Computed values

Q: What does PBEsol+DMFT give for SrTiNiAs2 [I-4m2]?
A: The largest long-lived d-shell local moment in the paramagnetic state is 0.071 μ_B, the largest equal-time local magnetic moment of any d shell is 1.620 μ_B and the quasiparticle mass renormalization is 1.300.

Q: What does PBEsol+DMFT give for trigonal Al2N2Ti3V [P-3m1] (P-3m1 atomic arrangement with 0% mixed pairs)?
A: The largest long-lived d-shell local moment in the paramagnetic state is 0.185 μ_B, the largest equal-time local magnetic moment of any d shell is 1.854 μ_B and the quasiparticle mass renormalization is 1.201.

Q: What does PBEsol+DMFT give for orthorhombic CoLaSi2 [Cmcm]?
A: The largest long-lived d-shell local moment in the paramagnetic state is 0.321 μ_B, the largest equal-time local magnetic moment of any d shell is 1.405 μ_B and the quasiparticle mass renormalization is 1.501.

Q: What does PBEsol+DMFT give for tetragonal Al5RhZr [P4/mmm]?
A: The largest long-lived d-shell local moment in the paramagnetic state is 0.027 μ_B, the largest equal-time local magnetic moment of any d shell is 1.072 μ_B and the quasiparticle mass renormalization is 1.007.